Simulation summary

[r2SCAN+rVV10] otherwise H-covered Si(110), band of the bend of GeH bonded to Ge and two Si (2 modes per cell) at the reacting site before the step Cl* + H* → HCl(g) (at two bonded surface atoms (Ge-Cl and Ge-H)), 1.3 nm² cell: harmonic wavenumber (intensity-weighted mean) = 575 cm-1, harmonic wavenumber with D in place of H = 412 cm-1
[DLPNO-CCSD(T)/CBS//B3LYP-D4 plus ωB97M-V/SMD solvation with no outer waters and a literature proton hydration energy] acid dissociation C6H6N3⁺ ⇌ C6H5N3 + H⁺ in water, ligand, in any protonation state: benzotriazole (remark: the same calculation in ωB97M-V/SMD missed its lab check; the method's mean absolute error on like measurements is 3.2 log units): pKa at 25 °C = -2.8
[ωB97M-V/SMD//B3LYP-D4 with 12 explicit outer waters] Ru(CH3N5)2(OH)2(H2O)2⁺ (aq), octahedral, doublet, ligand bound by 2 ring N, protonated at ring N ×2; ligand, in any protonation state: 5-aminotetrazolate: total intrinsic atomic orbital charge on the outer waters = 0.17 e
[r2SCAN+rVV10] native copper oxide modeled as Cu2O(100) with 5.6 bridging OH nm⁻², reaction O-H* + RuCpEt(CO)2 → O-RuEt(CO)2* + CpH (RuCpEt(CO)2 = dicarbonyl(cyclopentadienyl)(ethyl)ruthenium), supercell area of 1.43 nm²: H-C distance at the transition state (a bond that the reaction forms) = 1.28 Å, Ru-O distance at the transition state (a bond that the reaction forms) = 2.13 Å, O-H distance at the transition state (a bond that the reaction breaks) = 1.35 Å, Ru-C distance at the transition state (a bond that the reaction breaks, shortest of 5) = 2.42 Å, Ru-C distance at the transition state (a bond that the reaction breaks, longest of 5) = 3.06 Å, lower bound on the transition state's imaginary frequency = 868 cm-1
[harmonic transition-state theory on r2SCAN+rVV10//rev-vdW-DF2] *AlF3 → *AlF2 + *F over Rh(211) (remark: the same calculation in rev-vdW-DF2 missed its lab check on barriers; the slab's lower magnetic state isn't used): log10 of the forward rate constant in s⁻¹ (200 °C) = 4.5, log10 of the forward rate constant in s⁻¹ (300 °C) = 6.0, log10 of the forward rate constant in s⁻¹ (400 °C) = 7.1, log10 of the backward rate constant in s⁻¹ (300 °C, per site at unit coverages) = 10.6, log10 of the reaction probability per collision from the gas (300 °C) = 0.0
[r2SCAN+rVV10] wurtzite Al0.83Sc0.17N with Gd on 2.08% of the cation sites, stress-free, one quasi-random Al39Sc8GdN48 cell: effective coordination number of Al = 4.0, mean bond length of Al = 1.902 Å, effective coordination number of Gd = 4.0, mean bond length of Gd = 2.196 Å, effective coordination number of Sc = 4.0, mean bond length of Sc = 2.063 Å
[BEEF-vdW on rescaled rev-vdW-DF2 geometries] Ge in place of one Ni atom 4.3 Å below the Al-terminated NiAl(100) surface (remark: the same calculation in rev-vdW-DF2 missed its lab check on pure metals; the clean slab may be magnetic; run without spin, though it may be magnetic): substitution energy (Ge taken from solid Ge, Ni returned to ferromagnetic solid Ni) = 2.57 eV
[LAK on r2SCAN geometries] a-InGaZnO4 (cooling rate 3 K/ps), Ga atom (bonded to 5 O; to 4 O without the defect; 2.78 Å from the defect) at interstitial H (charge -1; as H on metal; nearest metals In at 1.8 Å, Ga at 2.1 Å, Ga at 2.6 Å, Ga at 2.8 Å and Ga at 2.8 Å) (remark: such values missed their lab check; a learned potential made the glass; usually not the lowest form at this charge; includes a lasting rearrangement of the glass): quadrupole coupling C_Q of ⁷¹Ga = -9.7 MHz
[HSE06] an O dangling bond (backed by one Si) near the interface of SiO2 on Si(001) (model 3), 5.4 Å into the amorphous SiO2 from interface 1 (remark: one site in one model): net spin moment (charge state -1) = 0.00 μB, length of the O atom's shortest bond, to Si (charge state -1) = 1.532 Å, intrinsic atomic orbital (IAO) charge of the O atom (charge state -1) = -1.06 e
[optB88-vdW//rev-vdW-DF2] elementary step H2* → 2H* on the Ru(0001) surface (remark: the same calculation in rev-vdW-DF2 missed its lab check; it probably has a faster way to split): activation barrier from the adsorbed reactant = 0.05 eV, energy of the transition state relative to the gas-phase reactant = -0.39 eV
[r²SCAN] amorphous In-Ga-O with In:Ga = 3:1, In atom (bonded to 5 O; to 6 O without the defect; 2.50 Å from the defect) at an O vacancy holding one H (charge +1; as H on metal; the missing O was bonded to 3 In and 1 Ga; nearest metals In at 2.1 Å, In at 2.4 Å, In at 2.5 Å, Ga at 3.2 Å and Ga at 3.4 Å) (remark: not checked against measurements; a learned potential made the glass; includes a lasting rearrangement of the glass; without the cell's charged background, about 0.2 eV higher per unit of positive charge; with the core hole its sign may differ): initial-state In 1s binding-energy shift (relative to its element's mean in the defect-free film) = 0.32 eV, initial-state In 1s binding-energy shift (relative to the same atom without the defect) = 0.26 eV
[RPBE-D3//r2SCAN+rVV10] H2S adsorbed on a free monolayer of h-BN, coverage 0.74 per nm², intact (remark: not checked against measurements): adsorption energy (negative if bound) = -0.17 eV
[PBEsol] zinc-blende SiC, diffusion of C-site N via C vacancies, path: the lowest for long-range travel, charge +1 (remark: a rival form or path lies close; not checked against measurements): lowest principal value of the saddle's elastic dipole less the ground state's orientation average (positive if it expands the crystal) = -10.6 eV, middle principal value of the saddle's elastic dipole less the ground state's orientation average (positive if it expands the crystal) = -6.6 eV, highest principal value of the saddle's elastic dipole less the ground state's orientation average (positive if it expands the crystal) = 22.6 eV
[PBE0-D3(BJ)/SMD//B3LYP-D4 with no outer waters and a literature proton hydration energy] dissociation of [Ag(C2H3N3)(H2O)2]⁺ into [Ag(C2H2N3)(H2O)], H2O and H⁺ in water, ligand, in any protonation state: 1,2,4-triazole (remark: the same calculation in ωB97M-V/SMD missed its lab check; the method's mean absolute error on like measurements is 4.1 log units): pKa at 25 °C = 8.6
[BEEF-vdW on rescaled rev-vdW-DF2 geometries] Nb in place of one Si atom 4.4 Å below the Si-terminated tetragonal MoSi2(112) surface (remark: the same calculation in rev-vdW-DF2 missed its lab check on pure metals): substitution energy (Nb taken from solid Nb, Si returned to solid Si) = 1.59 eV
[r2SCAN-D4//ωB97X-D3(BJ)] the gas-phase dissociative ionization e⁻ + AlMe2(SMe) → AlMe2⁺ + SMe + 2 e⁻ (remark: not checked against measurements): thermochemical threshold energy at 0 K = 10.04 eV
[r2SCAN+rVV10] amorphous SiO2 with one OH group to six Si (modelled as Si36O75H6), reaction Si-OH + H2 → Si-H + H2O of one molecule with one Si-OH bond, at one 1.62 Å bond picked as typical, with the attacked Si bonded to 4 O, and the leaving O to 1 H and 1 Si at an angle of 116° to the bond (remark: this method missed its lab check on reaction energies; the glass is a bond-switching model): free energy of reaction (each gas at 1 bar, with the by-product removed to the gas, 25 °C) = 1.25 eV, free energy of reaction (each gas at 1 bar, with the by-product removed to the gas, 400 °C) = 1.15 eV, free energy of reaction (each gas at 1 bar, with the by-product removed to the gas, 900 °C) = 1.07 eV
[r2SCAN+rVV10] hydroxylated monoclinic HfO2(001) (7.6 bridging OH per nm²) with adsorbed MoO2Cl2, molecular adsorption, coverage 0.95 nm⁻²: deformation energy of the surface = 1.33 eV, deformation energy of the adsorbate = 1.98 eV, interaction energy of the deformed adsorbate and surface = -5.41 eV, nonlocal dispersion term of the adsorption energy = -0.51 eV, zero-point energy change on adsorption = 0.03 eV, highest harmonic wavenumber of the adsorbate = 1006 cm-1
[r2SCAN+rVV10] clean NiSi(010) surface (indexed in Pnma with b as the shortest axis), C atom (in C3H5O; bonded to 2 H and 2 C) of reacted EtCOOH (split into C3H5O (on Ni and Si) and OH (on Si)), surface concentration Γ = 0.89 nm⁻² (remark: the thin slab distorts; the surface is metastable, as it has a lower form; other products may be lower): shortest bond length C-H = 1.09 Å, longest bond length C-H = 1.10 Å, shortest bond length C-C = 1.50 Å, longest bond length C-C = 1.53 Å, height above the adsorbate-free surface's top heavy atom = 2.7 Å
[HSE06 on r2SCAN geometries] amorphous In-Ga-Zn oxide (In:Ga:Zn = 1:3:2), Ga atom (bonded to 4 O at 1.82 to 1.89 Å) (the 2nd highest in coupling of 3 such), defect-free, quenched sample 1 (remark: such values missed their lab check; a learned potential made the glass): quadrupole coupling C_Q of ⁷¹Ga = 20.1 MHz
[optB88-vdW//r2SCAN+rVV10] bare TiN(100), reaction RuCp2 → C10H9Ru* + H* (by C-H scission, with the H going to the surface's N; RuCp2 = bis(cyclopentadienyl)ruthenium) at a full inhibitor layer of 3-hexyne (bound by hexyne → C6H9* + ½ H2; 2.8 per nm²), 1.78 nm² cell (remark: not checked against measurements; a spectator ligand has slipped on or left its metal; an unconfirmed saddle): transition-state energy (relative to the separated reactants) = 2.62 eV, shift of the transition-state energy by the inhibitor (inhibited less uninhibited surface, each at its best site) = 2.31 eV
[ωB97M(2)//PBE0-D3(BJ)] gas-phase reaction Rh(acac)(chd) + H2 → RhH(chd) + Hacac, acac: acetylacetonato, chd: 1,3-cyclohexadiene (remark: not checked against measurements): reaction enthalpy at 298 K = 190.7 kJ/mol
[PBEsol] Ruddlesden-Popper Sr3Ti2O7 with 1 Sr replaced by Ba per 2 formula units, stress-free, space group Cmmm, the ideal Ruddlesden-Popper cell's axes a ≤ b (remark: not checked against measurements): lattice constant a = 3.906 Å, lattice constant b = 3.906 Å, lattice constant c = 20.304 Å, volume per formula unit = 154.92 Å³, mean bond angle at the anions that join octahedra = 178.9 degrees
[harmonic transition-state theory on r2SCAN+rVV10//rev-vdW-DF2] elementary step CNH2* → NH2* + C* on IrAl(110) with mixed Al/Ir termination (remark: the same calculation in rev-vdW-DF2 missed its lab check on barriers; the surface itself rearranges): log10 of the forward rate constant in s⁻¹ (200 °C) = -5.6, log10 of the forward rate constant in s⁻¹ (300 °C) = -2.3, log10 of the forward rate constant in s⁻¹ (400 °C) = 0.0, log10 of the backward rate constant in s⁻¹ (300 °C, per site at unit coverages) = 5.9
[HISS] interstitial H in amorphous In-Ga oxide (In:Ga = 1:1), Fermi level at the conduction band minimum, against ½H2 (remark: a learned potential made the glass; not checked against measurements): standard deviation over sites of the formation energy (charge +1) = 0.27 eV, standard deviation over sites of the formation energy (charge -1, counting only the hydride at -1) = 0.26 eV
[transition-state theory on optB88-vdW//r2SCAN+rVV10] bare W(110), reaction OctPO3H2 → C8H18O3P* + H* (by O-H scission; OctPO3H2 = octylphosphonic acid), 1.48 nm² cell, gas at 10 Pa (remark: r2SCAN+rVV10 missed its lab check on sticking probabilities; crowded by its periodic images): Arrhenius activation energy of the reaction from the adsorbed state (250 °C) = 0.14 eV, log10 of the rate constant of the reaction from the adsorbed state in s⁻¹ (250 °C) = 12.0, log10 of the reverse rate constant in s⁻¹ (250 °C) = -3.3, log10 of the reaction probability per collision (250 °C) = 0.0
[r²SCAN] F segregated at the Σ3 (111)[1-10] symmetric tilt grain boundary in fcc Cu, one segregated atom for every 0.66 nm² of boundary (remark: not checked against measurements): free-surface segregation energy from a substitutional site in bulk Cu (negative if bound) (solute at its most stable site on either fracture surface) = -2.43 eV
[transition-state theory on r2SCAN+rVV10] otherwise H-covered diamond(001)-2×1, reaction CH3* → CH2* + H* (decomposition of an adsorbed fragment; the group's H moves to a surface C atom that is bonded to its site) at the two atoms of one dimer (C-CH3 and bare C), 1.01 nm² cell (remark: this method missed its lab check on barriers): log10 of the rate constant of crossing the barrier in s⁻¹ (700 °C) = 5.1, log10 of the rate constant of crossing the barrier in s⁻¹ (900 °C) = 6.4, log10 of the rate constant of crossing the barrier in s⁻¹ (1100 °C) = 7.3
[optB88-vdW//rev-vdW-DF2] reaction H2O* + O* → 2 OH* on Si-terminated MnP-type RhSi(011) (axes b < a < c) (remark: not checked against measurements): reaction energy (each species adsorbed separately) = -1.98 eV
[PBEsol ΔSCF on r2SCAN+rVV10 geometries] β-Si3N4(0001) with 6.0 NH2 and 6.0 NH per nm², Al atom (in CH3AlCl; bonded to C and Cl, and to 3 N of the surface) of the adsorbed product of the step N-H* + AlMe2Cl → N-AlMeCl* + CH4, coverage 0.67 per nm² (remark: not checked against measurements; the product may have lower forms): core-level Al 2p3/2 binding-energy shift (relative to Al bonded to 2 C and Cl in gaseous AlMe2Cl) = -2.97 eV
[optB86b-vdW on r2SCAN geometries] Ta (space group Im-3m, #229), Ti diffusing by the vacancy mechanism, substitutional on the Ta site, paired with V_Ta (remark: not checked against measurements): migration barrier (in all three dimensions) = 0.80 eV, top of the highest hop in which the guest moves (above the lowest guest-vacancy pair) = 0.53 eV, solute-vacancy binding energy (positive if they attract) = 0.15 eV
[r2SCAN+rVV10] amorphous Si2N2O surface with 1.7 NH2/nm², 3.4 OH/nm² and 3.4 NH/nm², etch step (*NH)2(*O)Si(OH) + HF(g) → (*NH)2(*O)SiF + H2O(g) (HF replacing OH, with a neighbouring group of the surface as the proton's relay), attack on the 1.62 Å bond of the Si with pre-reaction bonds to O (1.62, 1.66 Å) and N (1.70, 1.73 Å), in a cell of 1.18 nm² (remark: its edge-sharing tetrahedra may be unusually reactive; one patch of a glass that a learned potential made; one site of one small amorphous model; the surface is metastable, as it has a lower form): zero-point correction to the reaction energy (from the separated reactants to the separated products) = 0.01 eV